r2SCAN ΔSCF on HSE06 geometries predicts that a Zn atom (bonded to 3 O at 1.89 to 1.96 Å; 2.5 Å from the defect's centre; 3.1 Å into the amorphous InGaZn4O7 from the interface) at an O vacancy (charge +2; 2.2 Å into the amorphous InGaZn4O7 from the interface) in a stack of all-amorphous Al2O3-on-InGaZn4O7 stack (remark: atoms' shifts narrowly missed their lab check; one small model of the interface) has a core-level Zn 2p binding-energy shift (relative to the mean line inside the amorphous InGaZn4O7 without the defect) of 1.75 eV.

LAK ΔSCF on r2SCAN geometries gives a Zn atom (with a share of the trapped electrons; neighbours O at 1.97, 2.00 and 2.09 Å; nearest metal Zn at 2.57 Å; 1.78 Å from the defect) at an O vacancy (charge 0; the missing O was bonded to 1 In and 3 Zn; nearest metals Zn at 1.6 Å, Zn at 1.8 Å, Zn at 1.8 Å, In at 2.6 Å and Zn at 3.1 Å) in a-In-Zn-O (cation ratio In:Zn = 1:3) (remark: not checked against measurements; a learned potential made the glass) a core-level Zn 2p binding-energy shift (relative to its element's mean in the defect-free film) of -0.35 eV.

LAK ΔSCF on r2SCAN geometries gives a Zn atom (with a share of the trapped electrons; neighbours O at 2.00, 2.06 and 2.16 Å; nearest metal Zn at 2.53 Å; 6.23 Å from the defect) at interstitial H (charge -1; as a hydroxyl; nearest metals Ga at 2.5 Å, In at 2.7 Å, In at 3.0 Å, Ga at 3.1 Å and Zn at 3.1 Å) in amorphous oxide with a metal composition of In:Ga:Zn = 1:2:1 (remark: not checked against measurements; a learned potential made the glass; it may ionize in a larger cell; metals trap two of the electrons, and in HSE06 such forms are almost never as stable as charge +1; without the cell's charged background, about 0.2 eV higher per unit of positive charge) a core-level Zn 2p binding-energy shift (relative to its element's mean in the defect-free film) of -0.49 eV.

HSE06 ΔSCF on r2SCAN geometries gives a Zn atom (neighbours O at 1.93, 1.94 and 1.97 Å; H at 1.67 Å; nearest metal Zn at 2.72 Å; 1.67 Å from the defect) at an O vacancy holding two H (charge 0; as two H on metals; the missing O was bonded to 3 In; nearest metals In at 1.9 Å, In at 2.3 Å, In at 2.4 Å, Zn at 3.2 Å and Zn at 3.3 Å) in a-In-Zn-O (cation ratio In:Zn = 1:1) (remark: not checked against measurements; a learned potential made the glass; includes a lasting rearrangement of the glass) a core-level Zn 2p binding-energy shift (relative to its element's mean in the defect-free film) of -0.21 eV.

r2SCAN ΔSCF on HSE06 geometries predicts that a Zn atom (bonded to 4 O at 1.90 to 2.12 Å; 4.5 Å from the defect's centre; 3.6 Å into the amorphous In3GaZn2O8 from the interface) at an O vacancy (charge 0; 1.1 Å into the amorphous In3GaZn2O8 from the interface) in a stack of amorphous Al2O3 on amorphous In3GaZn2O8 (remark: atoms' shifts narrowly missed their lab check; one small model of the interface; includes a wider rearrangement of the stack; atoms move off their sites) has a core-level Zn 2p binding-energy shift (relative to the same atom without the defect) of -0.08 eV.

LAK ΔSCF on r2SCAN geometries predicts that a Zn atom (with a share of the trapped electrons; neighbours O at 2.01, 2.08 and 2.25 Å; nearest metal Zn at 2.52 Å; 2.78 Å from the defect) at interstitial H (charge -1; as a hydroxyl; nearest metals Zn at 2.5 Å, Zn at 2.5 Å, Zn at 2.8 Å, Zn at 2.9 Å and Ga at 3.0 Å) in a-Ga-Zn-O (cation ratio Ga:Zn = 1:5) (remark: not checked against measurements; a learned potential made the glass; metals trap two of the electrons, and in HSE06 such forms are almost never as stable as charge +1; includes a lasting rearrangement of the glass; without the cell's charged background, about 0.2 eV higher per unit of positive charge) has a core-level Zn 2p binding-energy shift (relative to its element's mean in the defect-free film) of 0.64 eV.

r2SCAN ΔSCF predicts that a Zn atom (neighbours O at 1.87, 1.92, 1.97 and 2.30 Å; nearest metal Ga at 2.87 Å; 2.61 Å from the defect) at an O vacancy (charge +2; the missing O was bonded to 2 Ga and 1 Zn; nearest metals Ga at 1.9 Å, Zn at 2.6 Å, Ga at 2.6 Å, Ga at 3.3 Å and Zn at 3.4 Å) in amorphous In-Ga-Zn oxide (In:Ga:Zn = 1:3:2) (remark: not checked against measurements; a learned potential made the glass; without the cell's charged background, about 0.2 eV higher per unit of positive charge) has a core-level Zn 2p binding-energy shift (relative to its element's mean in the defect-free film) of 0.03 eV.

LAK ΔSCF on r2SCAN geometries predicts that a Zn atom (neighbours O at 1.85, 1.96 and 2.04 Å; H at 1.65 Å; nearest metal Zn at 2.68 Å; 1.65 Å from the defect) at an O vacancy holding one H (charge +1; as H on metal; the missing O was bonded to 1 In, 1 Ga and 2 Zn; nearest metals Zn at 1.9 Å, Zn at 2.0 Å, Ga at 2.1 Å, In at 2.4 Å and In at 3.3 Å) in amorphous oxide with a metal composition of In:Ga:Zn = 2:3:1 (remark: not checked against measurements; a learned potential made the glass; without the cell's charged background, about 0.2 eV higher per unit of positive charge) has a core-level Zn 2p binding-energy shift (relative to its element's mean in the defect-free film) of 0.13 eV.

LAK ΔSCF on r2SCAN geometries predicts that a Zn atom (neighbours O at 1.94, 1.97 and 2.03 Å; H at 1.72 Å; nearest metal Ga at 2.76 Å; 1.72 Å from the defect) at an O vacancy holding one H (charge +1; as H on metal; the missing O was bonded to 1 Ga and 3 Zn; nearest metals Zn at 1.9 Å, Zn at 1.9 Å, Ga at 2.0 Å, Zn at 2.4 Å and Zn at 3.7 Å) in a-Ga-Zn-O (cation ratio Ga:Zn = 1:1) (remark: not checked against measurements; a learned potential made the glass; without the cell's charged background, about 0.2 eV higher per unit of positive charge) has a core-level Zn 2p binding-energy shift (relative to its element's mean in the defect-free film) of 0.65 eV.

HSE06 ΔSCF on r2SCAN geometries gives a Zn atom (neighbours O at 1.90, 1.91, 2.05 and 2.09 Å; nearest metal Zn at 2.88 Å; 2.42 Å from the defect) at interstitial H (charge +1; as a hydroxyl; nearest metals Zn at 2.3 Å, Zn at 2.4 Å, Zn at 2.8 Å, Zn at 2.9 Å and In at 2.9 Å) in amorphous oxide with a metal composition of In:Ga:Zn = 1:3:6 (remark: not checked against measurements; a learned potential made the glass; without the cell's charged background, about 0.2 eV higher per unit of positive charge) a core-level Zn 2p binding-energy shift (relative to its element's mean in the defect-free film) of -0.05 eV.

r2SCAN ΔSCF gives the Sn(Zn) defect in cubic zinc selenide (charge +2, atom: Zn with 4 Se at 2.42 to 2.55 Å, 4.1 Å from the defect) (remark: such values missed their lab check, which had only other elements) a core-level Zn 2p binding-energy shift (relative to the perfect crystal) of 0.74 eV, an initial-state part of the Zn 2p shift (relative to the perfect crystal) of 0.76 eV and a final-state (screening) part of the Zn 2p shift (relative to the perfect crystal) of -0.02 eV.

HSE06 ΔSCF on r2SCAN geometries predicts that a Zn atom (neighbours O at 1.92, 1.93 and 2.04 Å; H at 1.69 Å; nearest metal In at 2.76 Å; 1.69 Å from the defect) at an O vacancy holding one H (charge +1; as H on metal; the missing O was bonded to 1 In, 1 Ga and 1 Zn; nearest metals Zn at 1.9 Å, In at 2.2 Å, In at 3.0 Å, Zn at 3.1 Å and Zn at 3.1 Å) in amorphous oxide with a metal composition of In:Ga:Zn = 2:1:3 (remark: not checked against measurements; a learned potential made the glass; includes a lasting rearrangement of the glass; without the cell's charged background, about 0.2 eV higher per unit of positive charge) has a core-level Zn 2p binding-energy shift (relative to its element's mean in the defect-free film) of 0.09 eV.

r2SCAN ΔSCF predicts that a Zn atom (with a share of the trapped electrons; neighbours O at 1.94, 1.98 and 1.99 Å; nearest metal In at 2.72 Å; 2.77 Å from the defect) at interstitial H (charge -1; as a hydroxyl; nearest metals Zn at 2.4 Å, Zn at 2.4 Å, Zn at 2.6 Å, Zn at 2.8 Å and In at 2.9 Å) in amorphous In-Zn oxide (In:Zn = 1:5) (remark: not checked against measurements; a learned potential made the glass; it may ionize in a larger cell; metals trap two of the electrons, and in HSE06 such forms are almost never as stable as charge +1; without the cell's charged background, about 0.2 eV higher per unit of positive charge) has a core-level Zn 2p binding-energy shift (relative to its element's mean in the defect-free film) of -0.28 eV.

LAK ΔSCF on r2SCAN geometries gives a Zn atom (with a share of the trapped electrons; neighbours O at 1.93, 2.00 and 2.08 Å; nearest metal In at 2.52 Å; 1.8 Å from the defect) at an O vacancy with one H 2.7 Å away (charge -1; as H on metal; the missing O was bonded to 1 In, 1 Ga and 1 Zn; the metals nearest to the vacant site are Zn at 1.8 Å, In at 1.8 Å, In at 2.8 Å, In at 2.9 Å and Ga at 3.1 Å) in amorphous In-Ga-Zn oxide (In:Ga:Zn = 4:2:3) (remark: not checked against measurements; a learned potential made the glass; metals trap two of the electrons, and in HSE06 such forms are almost never as stable as charge +1; without the cell's charged background, about 0.2 eV higher per unit of positive charge) a core-level Zn 2p binding-energy shift (relative to its element's mean in the defect-free film) of -0.18 eV.

LAK ΔSCF on r2SCAN geometries gives a Zn atom (neighbours O at 1.94, 1.96 and 2.03 Å; H at 1.66 Å; nearest metal Zn at 2.95 Å; 1.66 Å from the defect) at an O vacancy holding one H (charge +1; as H on metal; the missing O was bonded to 4 Zn; nearest metals Zn at 1.8 Å, Zn at 1.8 Å, Zn at 2.0 Å, Zn at 2.4 Å and Zn at 3.1 Å) in a-In-Zn-O (cation ratio In:Zn = 1:2) (remark: not checked against measurements; a learned potential made the glass; without the cell's charged background, about 0.2 eV higher per unit of positive charge) a core-level Zn 2p binding-energy shift (relative to its element's mean in the defect-free film) of 0.25 eV.

LAK ΔSCF on r2SCAN geometries gives the metal atom (of those within 4 Å) whose 1s level changes most at an O vacancy (charge +2) in a-In-Zn-O (cation ratio In:Zn = 2:1) (remark: not checked against measurements; a learned potential made the glass; without the cell's charged background, about 0.2 eV higher per unit of positive charge; some sites include a lasting rearrangement of the glass) a core-level Zn 2p binding-energy shift (relative to its element's mean in the defect-free film, mean over 11 sites where that is Zn) of 0.31 eV, a core-level Zn 2p binding-energy shift (relative to its element's mean in the defect-free film, lowest of 11 sites where that is Zn) of -0.23 eV, a core-level Zn 2p binding-energy shift (relative to its element's mean in the defect-free film, highest of 11 sites where that is Zn) of 0.73 eV, a core-level Zn 2p binding-energy shift (relative to its element's mean in the defect-free film, mean over the 5 sites where it's bonded to 3 O) of 0.59 eV and a core-level Zn 2p binding-energy shift (relative to its element's mean in the defect-free film, mean over the 5 sites where it's bonded to 4 O) of 0.12 eV.